Computed values

| Crystal | Symmetry | Functional | Formation energy [eV per atom] |
|---|---|---|---|
| GaIn2Sb3 | P3m1, No. 156 | DFT-LDA | -0.1 |
| Cd5MgSe4Te2 | P3m1, No. 156 | r2SCAN+rVV10 | -0.8 |
| HgCPN | P2_1/m, No. 11 | optPBE-vdW | 0.3 |
| TaAuZn2 | Fm-3m, No. 225 | vdW-DF-cx | 0.1 |